Calculated properties

Ti2CSi in R-3m
functional: GGA-PBE
volume: 13.1 Å³/atom

SnGeS4, sheet, +1% uniaxial strain in its plane, at right angles to a shortest lattice vector
functional: WC
ionization potential: 6.87 eV

SrTi2SnO6 in #123
functional: GGA-PBEsol
remark: doubtful
hole mass (harmonic mean over directions): 0.805 m_e

CuAu-ordered Ga0.5Al0.5As in #115, +2% biaxial strain in the (001) plane
functional: GGA-PBE
remark: doubtful
mean electronic relative permittivity: 12.92
long-wavelength refractive index (mean over directions): 3.595

MnRuP2 in #11, -1.5% biaxial strain in the (100) plane
functional: rev-vdW-DF2
density of states within about 0.2 eV of the Fermi level: 0.494 states/eV per atom
energy relative to the unstrained cell: 6.759 meV/atom
mean in-plane stress, positive in tension: -6.120 GPa

ScIn3O6 in #164, +1.6% uniaxial strain along [11-20]
functional: SevenNet-0+D3(BJ) (machine-learned potential)
energy relative to the unstrained cell: 1.192 meV/atom
uniaxial stress, positive in tension: 1.777 GPa

WReS2Se2 in #156
functional: PBE+D3(BJ)
volume: 18.2 Å³/atom

Al2Cu in #164
functional: PET-MAD-S 1.6 (machine-learned potential)
lowest optical phonon at the zone centre (negative if imaginary): 157.2 cm⁻¹

ErCo6Ni6B6 in #166
functional: GGA-PBE
formation energy: -0.38 eV/atom

Bi5Sb3Se12 in #6, +3.6% shear strain between [100] and [010]
functional: r2SCAN+rVV10
calculated band gap: 1.08 eV

lutetium (Lu) in #194
functional: r²SCAN
density of states within about 0.2 eV of the Fermi level: 1.643 states/eV per atom
mean Fermi velocity: 3.030 10⁵ m/s

CrWN2 in #189
functional: GGA-PBEsol
spin polarisation near the Fermi level: 31.32 %
largest spin moment on one atom: 1.460 μB